Calculated properties

RPBE predicts that Ag (Fm-3m) (in tension along [111], other stresses relaxed) (remark: the same calculation in r2SCAN missed its lab check; in r2SCAN an instability sets in before the peak) has an ideal tensile strength (first maximum of the true stress) of 8.94 GPa.
a mean-field microkinetic model on rev-vdW-DF2 (worse than guessing on published processes) predicts that thermal ALD of Cu on Cu(111) from [Cu(Me-amd)]2, then HI, then H2 (doses: 10 Pa for 2 s then 100 Pa for 10 s then 100 Pa for 10 s, with 5 s purges, Me-amd: N,N'-dimethylacetamidinate) (remark: this model missed its lab check; the precursor already loosens a ligand as it lands; the model has no sink for the precursor's carbon, so any that stays limits growth; unlimited, CVD-like growth from an endless supply of gas, with solid C favoured) has a net Cu loading per cycle at T = 400 °C of 240000 atoms/nm².
RPBE at r²SCAN's lattice predicts that Si on Hf's site next to Si on Hf's site in HfO2 (Pca21) (charge -2, C1 symmetry, local vibrational mode: the 3rd highest of 7) (remark: its lab check passed, but had no case like this) has a harmonic vibrational frequency of 867 cm^-1.
HSE06 predicts that a Co-for-Hf substitution (Co(Hf)) in ordered Hf0.5Zr0.5O2 (Pc) (polar orthorhombic phase, Hf and Zr in alternate (001) planes, charge -1, spin 2, about C1 symmetry, nucleus: O with 1 Co at 1.86 Å, 1 Hf at 2.19 Å and 1 Zr at 2.23 Å, 1.86 Å from the atom with the most spin) has a Np↑ − Np↓ in the atom's PAW sphere of 0.225 electrons.
r²SCAN gives a Fe-for-Si substitution (Fe(Si)) in Ni3 Si1 (Pm-3m) a QTAIM atomic charge q(Fe) of 0.57 e, a local magnetic moment on Fe of 3.19 μB, an Ω_rel of 2.2 Å3 and a d_min(Fe-Ni) of 2.47 angstrom.
r²SCAN on r²SCAN+rVV10 geometries predicts that an N atom (bonded to H, C and N; donating an H bond to O) of intact adsorbed 1,2,4-triazole on (-111)-oriented monoclinic ZrO2 after surface hydroxylation (4.5 × 10¹⁴ OH/cm² in bridging sites) (coverage 0.75 per nm²) has a Bader charge on N in the ground state of -0.91 e, a Bader charge of N with the core hole (hole charge included) of -0.96 e and a number of electrons gained by the adsorbate on core-hole formation from Bader analysis, which overestimates the charge transfer of 0.14.
r²SCAN predicts that Sc at the coincidence interface of Cu(111) with Al-terminated α-Al2O3(0001) (one solute atom per 0.72 nm², matched at 13:4 surface cells, rotated by 13.9°, Al2O3 strained by -4.2% and -4.2%) (remark: this method missed its lab check; an idealized interface, with no sites tried inside the Al2O3; the cell's two interfaces act on each other across the thin layer; the fracture surfaces are metastable) has a free-surface minus interface segregation energy per solute atom (Rice-Wang, negative = embrittling), with the solute on the Cu fracture surface of 1.88 eV and a change in work of separation per area for cleavage that leaves the solute on copper of 0.42 J m-2.
rev-vdW-DF2//r²SCAN+rVV10 gives the etch step (*Si)(*SiH)2Si• + SF4(g) → (*Si)(*SiH)2SiF + SF3(g) (the dangling bond taking F from SF4) on Si(110), with one H on each top Si atom (1.25 nm² cell) (remark: not checked against measurements) an initial-state adsorption energy Ead (negative for binding) of -0.45 eV and a ΔE (separated reactants → adsorbed products) of -1.94 eV.
r²SCAN with half a core hole predicts that an O atom (of a hydroxyl; neighbours Zn at 2.02 Å (which has 4 O), In at 2.15 Å (6 O), In at 2.26 Å (6 O); H at 1.003 Å; 1.0 Å from the defect) at interstitial H (charge +1; as a hydroxyl; nearest metals Zn at 2.2 Å, Zn at 2.5 Å, In at 2.6 Å, In at 2.6 Å and In at 2.8 Å) in a-InZnO (In:Zn = 1:2) (remark: such values missed their lab check; a learned potential made the glass) has an O K-edge XAS onset shift vs. the same atom in the defect-free structure of 2.17 eV and an E_centroid(with defect) − E_centroid(without defect) for the same atom's O K-edge absorption of 1.45 eV.
PBEsol on HSE06 geometries predicts that an Ir-for-Ga substitution (Ir(Ga)) in β-Ga2O3 (charge +1, spin 1/2, on the Ga site with 6 O at a mean 2.00 Å, about Cs symmetry, nucleus: Ga with 6 O at 1.92 to 2.10 Å, 3.1 Å from the atom with the most spin, mean of 2 alike) has a CQ(⁶⁹Ga) of 11.4 MHz and a spin-up minus spin-down electron count in the atom's Voronoi cell of 0.000 electrons.
optB88-vdW//rev-vdW-DF2 gives the reaction Si2H6* → SiH3SiH2* + H* on Si-terminated TaSi2(10-12) precovered with 11.8 Si per nm² (1.53 nm² cell) (remark: not checked against measurements) a reaction energy with each species adsorbed separately of -1.16 eV.
HSE06 gives Hf on Al's site next to a vacancy of O in α-Al2O3 (R-3c) (charge -2, spin 1/2, about C1 symmetry, nucleus: Hf with 5 O at 2.10 to 2.33 Å, part of the defect and with the most spin) (remark: hardly checked against measurements for such a metal; the orbital term is left out, and may be large; the isotropic part lacks core polarization) a hafnium-177 hyperfine interaction tensor eigenvalue closest to zero of -5.91 MHz, a ¹⁷⁷Hf principal hyperfine coupling constant (middle by magnitude) of 15.0 MHz and a ¹⁷⁷Hf A-tensor eigenvalue of largest magnitude of -33.9 MHz.
r²SCAN+rVV10 predicts that the band of the symmetric Ru-F stretch of F bonded to three Ru (3 modes per cell) at the reacting site after the step WF4* → WF3* + F* (earlier: WF6 dissociates at its bond to F, then the fragment gives F to the face) on bare (0001)-oriented Ru (1.0 nm² cell) (remark: the product may have lower forms) has an average bond length for the stretching mode of 2.239 angstrom and a Cartesian force constant of the bonded pair projected onto the bond axis of 2.4 eV/Å².
PBEsol on HSE06 geometries predicts that an O vacancy (charge 0; 4.5 Å into the amorphous HfO2 from the SiO2/HfO2 interface nearest the channel's upper face; nearest its centre are Hf at 1.8 Å, Hf at 1.9 Å and O at 2.2 Å) in a stack of HfO2/SiO2/(001) Si heterostructure (remark: atoms' shifts narrowly missed their lab check; one small model of the interface) has an initial-state Hf 4f XPS shift produced by the defect at a single atomic site 1.8 Å from its center of -0.45 eV, an initial-state Hf 4f XPS shift produced by the defect at a single atomic site 1.9 Å from its center of -0.23 eV, an initial-state O 1s XPS shift produced by the defect at a single atomic site 2.2 Å from its center of -0.02 eV, an initial-state Hf 4f XPS shift produced by the defect at a single atomic site 2.3 Å from its center of -0.39 eV, an initial-state O 1s XPS shift produced by the defect at a single atomic site 2.3 Å from its center of 0.21 eV and a defect-induced O 1s core-level binding energy shift (initial-state approximation, mean of 2 atoms at 2.8 Å from the defect centre, lower-valued of 2 groups there) of -0.05 eV.
r²SCAN+rVV10 predicts that a bilayer of α-In2Se3-type In2Te3 (fourfold side up) on α-In2Se3-type In2Te3 (fourfold side down) with its upper layer shifted 1/6 of the cell's long diagonal from AbBcA AcBbA stacking (sites lettered from the bottom, anions in capitals, AbBcA BaCcB is at 1/3) (remark: not checked against measurements; a layer's own planes slip at some shifts, so it may keep its form only by symmetry) has a stacking energy with respect to AbBcA BaCcB of 62.07 meV per unit cell, a d_int (distance between the layers' facing atomic planes) of 3.454 angstrom and a Δφ (electrostatic potential in vacuum, above minus below) of 83.9 mV.
CCSD(T)//ωB97X-D3(BJ) gives the gas-phase abstraction B(CH3)3 + OH → B(CH2)(CH3)2 + H2O (remark: the same calculation in ωB97M-V missed its lab check on activation energies) a ΔH‡ (298 K, doublet path, vs. separated reactants) of 5.1 kJ mol⁻¹.